| compound | space group | system | theory | remark | work function [eV] | lab value |
|---|---|---|---|---|---|---|
| RuTa2Sc | Immm | (010) face, 4.5 Å thin film | LDA | - | 3.70 | - |
| GaNi2Hf2 | - | film with its surfaces parallel to the (101) planes, with a thickness of about 12 Å, orientation given in the ordered crystal's own axes | PBEsol | - | 3.67 | - |
| W3Ta | Immm | (100) face, 9.5 Å thin film | LDA | - | 3.80 | - |
| TaNb8 | - | (100) film, about 10 Å thick, with V for the outermost Nb | HSE06 | - | 3.48 | - |
| Ga3P2As | C2/m | (001) face, 10.0 Å thin film | HSE06 | doubtful | 4.48 | - |
| ZnNiBe6 | R-3m | (11-20) face, 3.7 Å thin film | PBEsol | - | 4.98 | - |
| RhAs2 | P21/c | (001) face, 8.4 Å thin film | MS2 | - | 4.91 | - |
| SnLa | - | film with its surfaces parallel to the (001) planes, roughly 13 angstroms thick | WC | - | 2.87 | - |
| bcc Cr | - | (311) face, 6.4 Å thin film | PBEsol | - | 4.28 | Cr (α, bcc, Im-3m): work function 4.5 eV |
| Ir3FeRu | - | film with its surfaces parallel to the (001) planes, approximately 10 Å thick, indexed in the ordered unit cell, with Pd on the outermost Ir sites | BEEF-vdW | - | 5.17 | - |
| Bi3AsSe2 | C2/c | (010) face, 6.9 Å thin film | PBEsol | - | 4.29 | - |
| CaAuInGa | Cmc21 | (110) surface, 12.5 Å film | LDA | - | 2.78 | - |
| AlNiTi2 | I4/mmm | (100) face, 4.1 Å thin film | LDA | - | 4.09 | - |
| Al2CuAg3 | P4mm | (110) face, 8.6 Å thin film | r2SCAN | - | 4.38 | - |
| ZrVSb | - | (100) film, about 8 Å thick (on the ordered crystal's own axes), with As for the outermost Sb | PBEsol | - | 4.13 | - |
| Ba3Au | - | (11-20) film, about 14 Å thick, with Ag for the outermost Au | HSE06 | - | 2.43 | - |